Simulation summary

[r2SCAN molecular dynamics] bare Si(100) p(2x2) slab with tilted dimers, one impact of a neutral 25 eV Ar atom, normal incidence, impact parameters 1.79 Å to top-layer Si and 0.84 Å to Si at depth 1.4 Å, slab at 0 K, depth measured from the topmost host atom, positive inward (remark: one trajectory, not a mean): ΔPE at 1.2 fs = 0.01 eV, ΔPE at 7.1 fs = 0.12 eV, ΔPE at 13 fs = 0.59 eV, ΔPE at 19.1 fs = 1.90 eV, ΔPE at 25.4 fs = 4.43 eV, ΔPE at 32.3 fs = 7.49 eV